Calculations on CaPt<sub>2</sub>Zn<sub>4</sub> (space group I4/mmm) with r2SCAN yield a net spin moment of 0.00 μB/atom.

With HSEsol, we obtain for Tl<sub>24</sub>Mg<sub>3</sub>SnCl<sub>32</sub> (space group Pm-3m) a net spin moment of 0.00 μB/atom.

Calculations on CuSbF<sub>6</sub> (copper(I) hexafluoroantimonate) (space group Fm-3m) with HSE06 yield a net spin moment of 0.00 μB/atom.

With r2SCAN, we obtain for ScCo47Ga16 (space group Fmm2) a net spin moment of 1.21 μB/atom.

Calculations on Sr<sub>24</sub>MgIr<sub>7</sub>O<sub>48</sub> (space group P-1) with r2SCAN (remark: the magnetic order is undecided) yield a net spin moment of 0.01 μB/atom.

With r2SCAN, we obtain for Mg<sub>3</sub>Rh<sub>4</sub>Al (space group P4/mmm) a net spin moment of 0.00 μB/atom.

Calculations on AlWO<sub>4</sub> (space group C2/m) with r²SCAN+U yield a net spin moment of 0.00 μB/atom.

Calculations on BaZn<sub>2</sub>(AsO<sub>4</sub>)<sub>2</sub> (space group P2<sub>1</sub>/c) with r2SCAN yield a net spin moment of 0.00 μB/atom.

With r2SCAN, we obtain for Rb<sub>2</sub>NaAu<sub>2</sub> (space group Immm) a net spin moment of 0.00 μB/atom.

With r2SCAN, we obtain for half-Heusler MgAuSn (space group F-43m) a net spin moment of 0.00 μB/atom.

Calculations on SrAu<sub>2</sub>Ga<sub>2</sub> (space group P4/nmm) with r2SCAN yield a net spin moment of 0.00 μB/atom.

Calculations on PbLaO (space group P4/nmm) with r2SCAN yield a net spin moment of 0.00 μB/atom.

Calculations on Sc<sub>5</sub>S<sub>2</sub> (space group C2/c) with LDA yield a net spin moment of 0.00 μB/atom.

With r²SCAN+rVV10, we obtain for KIn<sub>5</sub>S<sub>8</sub> (space group C2/m) a net spin moment of 0.00 μB/atom.

Calculations on AgVI<sub>3</sub> (space group R-3) with r²SCAN+U+rVV10 (remark: the magnetic order is undecided) yield a net spin moment of 0.60 μB/atom.

With r2SCAN, we obtain for GeNbSe (space group P4/nmm) a net spin moment of 0.00 μB/atom.

Calculations on SrGdRh<sub>4</sub> (space group F-43m) with r2SCAN (remark: the magnetic order is undecided) yield a net spin moment of 1.16 μB/atom.

Calculations on HfTa2 (space group I4/mmm) with r2SCAN yield a net spin moment of 0.00 μB/atom.

Calculations on CuGeSbSe (space group R3m) with r2SCAN yield a net spin moment of 0.00 μB/atom.

Calculations on Zn<sub>7</sub>In<sub>16</sub>AlO<sub>32</sub> (space group P-43m) with r²SCANh yield a net spin moment of 0.00 μB/atom.

Calculations on Cu2HgSnTe4 (space group I-4) with r²SCAN+rVV10 yield a net spin moment of 0.00 μB/atom.

With r²SCAN+rVV10, we obtain for Hg<sub>5</sub>Br<sub>2</sub> (space group C2/c) a net spin moment of 0.00 μB/atom.

With HSEsol, we obtain for SrLa2Ta2N6 (space group I4/mmm) a net spin moment of 0.00 μB/atom.

With optB86b-vdW, we obtain for hexagonal yttrium oxysulfide (space group P-3m1) a net spin moment of 0.00 μB/atom.